{"compound": "third transition state in the aqueous cleavage of the Si-O bond of SiF3-OB(OH)3⁻ (a cluster model of borosilicate glass) by acid hydrolysis with H3O⁺", "system": "3 further explicit waters, etchant at 1 mol/L, associative path; at this point: H transfer", "method": "ωB97M-V/SMD//B3LYP-D4", "Si–O(leaving group) Wiberg bond index": 0.62, "intrinsic atomic orbital (IAO) charge on the Si center [e]": 2.01, "IAO atomic charge on the departing O atom [e]": -0.82}
{"compound": "the second intermediate in the aqueous cleavage of the Si-O bond of Si(OSiH3)2(CH3)-OSiH3 (a cluster model of a low-k organosilicate) by HF with H3PO4", "system": "3 further explicit waters, etchant at 1 mol/L, its parts already together, associative path; at this point: adduct", "method": "ωB97M-V/SMD//B3LYP-D4", "Si–O(leaving group) Wiberg bond index": 0.29, "intrinsic atomic orbital (IAO) charge on the Si center [e]": 1.82, "IAO atomic charge on the departing O atom [e]": -0.84, "Wiberg bond order (WBO) of the new silicon–fluorine bond": 0.51}
{"compound": "third intermediate in the aqueous cleavage of the Si-O bond of Si(OH)2F-OSi(OH)3 (a cluster model of SiO2) by acid hydrolysis with H3O⁺", "system": "3 further explicit waters, etchant at 1 mol/L, associative path; at this point: adduct", "method": "ωB97M-V/SMD//B3LYP-D4", "Si–O(leaving group) Wiberg bond index": 0.36, "intrinsic atomic orbital (IAO) charge on the Si center [e]": 1.94, "IAO atomic charge on the departing O atom [e]": -0.87}
{"compound": "second intermediate in the aqueous cleavage of the Si-O bond of Si(OSiH3)2(OH)-OSiH3 (a cluster model of SiO2) by two HF", "system": "3 further explicit waters, etchant at 1 mol/L, its parts already together, associative path; at this point: adduct", "method": "ωB97M-V/SMD//B3LYP-D4", "Si–O(leaving group) Wiberg bond index": 0.32, "intrinsic atomic orbital (IAO) charge on the Si center [e]": 1.93, "IAO atomic charge on the departing O atom [e]": -0.85, "Wiberg bond order (WBO) of the new silicon–fluorine bond": 0.54}
{"compound": "second transition state in the aqueous cleavage of the Si-O bond of Si(CH2Cl)(OH)2-OSiH3 (a cluster model of a low-k film or a silane's monolayer) by HF with H3O⁺", "system": "3 further explicit waters, etchant at 1 mol/L, its parts already together, associative path; at this point: H transfer", "method": "ωB97M-V/SMD//B3LYP-D4", "Si–O(leaving group) Wiberg bond index": 0.45, "intrinsic atomic orbital (IAO) charge on the Si center [e]": 1.84, "IAO atomic charge on the departing O atom [e]": -0.92}
{"compound": "intermediate in the aqueous cleavage of the Si-O bond of Si(OSi(OH)3)2(OH)-OSi(OH)3 (a cluster model of SiO2) by HF with H3O⁺", "system": "3 further explicit waters, etchant at 1 mol/L, its parts already together, associative path; at this point: adduct", "method": "ωB97M-V/SMD//B3LYP-D4", "Si–O(leaving group) Wiberg bond index": 0.65, "intrinsic atomic orbital (IAO) charge on the Si center [e]": 1.92, "IAO atomic charge on the departing O atom [e]": -1.02, "Wiberg bond order (WBO) of the new silicon–fluorine bond": 0.43}
{"compound": "second intermediate in the aqueous cleavage of the Si-O bond of Si(OH)F2-OH by acid hydrolysis with H3O⁺", "system": "3 further explicit waters, etchant at 1 mol/L, associative path; at this point: adduct", "method": "ωB97M-V/SMD//B3LYP-D4", "Si–O(leaving group) Wiberg bond index": 0.60, "intrinsic atomic orbital (IAO) charge on the Si center [e]": 2.02, "IAO atomic charge on the departing O atom [e]": -0.75}
{"compound": "second transition state in the aqueous cleavage of the Si-O bond of Si(OH)3-OH by F⁻ with NH4⁺", "system": "3 further explicit waters, etchant at 1 mol/L, its parts already together, associative path; at this point: Si-O breaks and H transfer", "method": "ωB97M-V/SMD//B3LYP-D4", "Si–O(leaving group) Wiberg bond index": 0.17, "intrinsic atomic orbital (IAO) charge on the Si center [e]": 1.96, "IAO atomic charge on the departing O atom [e]": -0.75}
{"compound": "second intermediate in the aqueous cleavage of the Si-O bond of Si(OH)3-OC2H5 (a cluster model of deposited SiO2) by HF2⁻", "system": "3 further explicit waters, etchant at 1 mol/L, associative path; at this point: adduct", "method": "ωB97M-V/SMD//B3LYP-D4", "Si–O(leaving group) Wiberg bond index": 0.40, "intrinsic atomic orbital (IAO) charge on the Si center [e]": 1.92, "IAO atomic charge on the departing O atom [e]": -0.59, "Wiberg bond order (WBO) of the new silicon–fluorine bond": 0.51}
{"compound": "aqueous-phase Si(CH3)2(OH)-OSi(OH)3", "system": "before any attack on the bond shown by the dash", "method": "ωB97M-V/SMD//B3LYP-D4", "Si–O(leaving group) Wiberg bond index": 0.69, "intrinsic atomic orbital (IAO) charge on the Si center [e]": 1.74, "IAO atomic charge on the departing O atom [e]": -1.02, "ε_HOMO [eV]": -10.476, "ε_LUMO (orbital may be diffuse) [eV]": 0.601}
{"compound": "second transition state in the aqueous cleavage of the Si-O bond of Si(OSiH3)(CH3)2-OSiH3 (a cluster model of a low-k organosilicate) by HF", "system": "3 further explicit waters, etchant at 1 mol/L, associative path; at this point: Si-O breaks and 2 H transfers", "method": "ωB97M-V/SMD//B3LYP-D4", "Si–O(leaving group) Wiberg bond index": 0.39, "intrinsic atomic orbital (IAO) charge on the Si center [e]": 1.69, "IAO atomic charge on the departing O atom [e]": -1.00}
{"compound": "second transition state in the aqueous cleavage of the Si-O bond of Si(OH)3-OAl(OH)3⁻ (a cluster model of a silicate of Al) by HF2⁻", "system": "3 further explicit waters, etchant at 1 mol/L, associative path; at this point: 2 H transfers", "method": "ωB97M-V/SMD//B3LYP-D4", "remark": "continuum solvation is poor at so high a charge", "Si–O(leaving group) Wiberg bond index": 0.55, "intrinsic atomic orbital (IAO) charge on the Si center [e]": 1.90, "IAO atomic charge on the departing O atom [e]": -1.01}
{"compound": "first intermediate in the aqueous cleavage of the Si-O bond of Si(OH)3-OTi(OH)3 (a cluster model of a silicate of Ti) by HF", "system": "3 further explicit waters, etchant at 1 mol/L, associative path; at this point: adduct", "method": "ωB97M-V/SMD//B3LYP-D4", "Si–O(leaving group) Wiberg bond index": 0.54, "intrinsic atomic orbital (IAO) charge on the Si center [e]": 1.91, "IAO atomic charge on the departing O atom [e]": -0.81, "Wiberg bond order (WBO) of the new silicon–fluorine bond": 0.48}
{"compound": "first intermediate in the aqueous cleavage of the Si-O bond of Si(OSi(OH)3)F2-OSi(OH)3 (a cluster model of SiO2) by water", "system": "3 further explicit waters, in pure water, associative path; at this point: adduct", "method": "ωB97M-V/SMD//B3LYP-D4", "Si–O(leaving group) Wiberg bond index": 0.70, "intrinsic atomic orbital (IAO) charge on the Si center [e]": 2.00, "IAO atomic charge on the departing O atom [e]": -1.02}
{"compound": "intermediate in the aqueous cleavage of the Si-O bond of Si(OH)2-O in the ring Si(OH)2O(SiH2O)3 (a cluster model of SiO2) by OH⁻", "system": "3 further explicit waters, etchant at 1 mol/L, associative path; at this point: adduct", "method": "ωB97M-V/SMD//B3LYP-D4", "Si–O(leaving group) Wiberg bond index": 0.62, "intrinsic atomic orbital (IAO) charge on the Si center [e]": 1.86, "IAO atomic charge on the departing O atom [e]": -1.02}
{"compound": "the intermediate in the aqueous cleavage of the Si-O bond of Si(OH)2-O in the ring Si(OH)2O(SiH2O) (a cluster model of strained SiO2) by HF2⁻", "system": "3 further explicit waters, etchant at 1 mol/L, associative path; at this point: adduct", "method": "ωB97M-V/SMD//B3LYP-D4", "Si–O(leaving group) Wiberg bond index": 0.35, "intrinsic atomic orbital (IAO) charge on the Si center [e]": 1.92, "IAO atomic charge on the departing O atom [e]": -0.99, "Wiberg bond order (WBO) of the new silicon–fluorine bond": 0.55}
{"compound": "the third transition state in the aqueous cleavage of the Si-O bond of SiF3-OSiH3 (a cluster model of SiO2) by water", "system": "3 further explicit waters, in pure water, associative path; at this point: Si-O breaks and H transfer", "method": "ωB97M-V/SMD//B3LYP-D4", "Si–O(leaving group) Wiberg bond index": 0.13, "intrinsic atomic orbital (IAO) charge on the Si center [e]": 2.08, "IAO atomic charge on the departing O atom [e]": -0.89}
{"compound": "the second transition state in the aqueous cleavage of the Si-O bond of SiF3-OSi(OSiH3)3 (a cluster model of SiO2) by HF2⁻", "system": "3 further explicit waters, etchant at 1 mol/L, associative path; at this point: Si-F forms and H transfer", "method": "ωB97M-V/SMD//B3LYP-D4", "Si–O(leaving group) Wiberg bond index": 0.61, "intrinsic atomic orbital (IAO) charge on the Si center [e]": 2.03, "IAO atomic charge on the departing O atom [e]": -1.00, "forming-bond Si–F Wiberg index": 0.06}
{"compound": "first transition state in the aqueous cleavage of the Si-O bond of Si(OSiH3)2(OH)-OSiH3 (a cluster model of SiO2) by HF2⁻ with NH4⁺", "system": "3 further explicit waters, etchant at 1 mol/L, its parts already together, associative path; at this point: Si-F forms", "method": "ωB97M-V/SMD//B3LYP-D4", "Si–O(leaving group) Wiberg bond index": 0.62, "intrinsic atomic orbital (IAO) charge on the Si center [e]": 1.89, "IAO atomic charge on the departing O atom [e]": -1.01, "forming-bond Si–F Wiberg index": 0.20}
{"compound": "first transition state in the aqueous cleavage of the Si-O bond of SiF3-OB(OH)3⁻ (a cluster model of borosilicate glass) by water (helped by H3PO4)", "system": "3 further explicit waters, etchant at 1 mol/L, associative path; at this point: Si-O forms", "method": "ωB97M-V/SMD//B3LYP-D4", "Si–O(leaving group) Wiberg bond index": 0.84, "intrinsic atomic orbital (IAO) charge on the Si center [e]": 2.07, "IAO atomic charge on the departing O atom [e]": -0.90, "forming-bond Si–O Wiberg index": 0.14}
{"compound": "second transition state in the aqueous cleavage of the Si-O bond of SiF3-OB(OH)3⁻ (a cluster model of borosilicate glass) by HF with H3O⁺", "system": "3 further explicit waters, etchant at 1 mol/L, its parts already together, associative path; at this point: H transfer", "method": "ωB97M-V/SMD//B3LYP-D4", "Si–O(leaving group) Wiberg bond index": 0.62, "intrinsic atomic orbital (IAO) charge on the Si center [e]": 2.06, "IAO atomic charge on the departing O atom [e]": -0.81}
{"compound": "second transition state in the aqueous cleavage of the Si-O bond of SiF-O at a corner of the cage Si4O6, whose other corners bear H (a cluster model of SiO2) by HF", "system": "3 further explicit waters, etchant at 1 mol/L, associative path; at this point: Si-O breaks and H transfer", "method": "ωB97M-V/SMD//B3LYP-D4", "Si–O(leaving group) Wiberg bond index": 0.35, "intrinsic atomic orbital (IAO) charge on the Si center [e]": 1.99, "IAO atomic charge on the departing O atom [e]": -0.92}
{"compound": "first transition state in the aqueous cleavage of the Si-O bond of Si(CH=CH2)(OH)2-OSiH3 (a cluster model of a low-k film or a silane's monolayer) by acid hydrolysis with H3O⁺", "system": "3 further explicit waters, etchant at 1 mol/L, associative path; at this point: Si-O forms and 2 H transfers", "method": "ωB97M-V/SMD//B3LYP-D4", "Si–O(leaving group) Wiberg bond index": 0.46, "intrinsic atomic orbital (IAO) charge on the Si center [e]": 1.76, "IAO atomic charge on the departing O atom [e]": -0.89, "forming-bond Si–O Wiberg index": 0.37}
{"compound": "the second intermediate in the aqueous cleavage of the Si-O bond of Si(OH)3-OSn(OH)3 (a cluster model of a silicate of Sn) by HF with H3O⁺", "system": "3 further explicit waters, etchant at 1 mol/L, its parts already together, associative path; at this point: adduct", "method": "ωB97M-V/SMD//B3LYP-D4", "Si–O(leaving group) Wiberg bond index": 0.44, "intrinsic atomic orbital (IAO) charge on the Si center [e]": 1.93, "IAO atomic charge on the departing O atom [e]": -0.84, "Wiberg bond order (WBO) of the new silicon–fluorine bond": 0.52}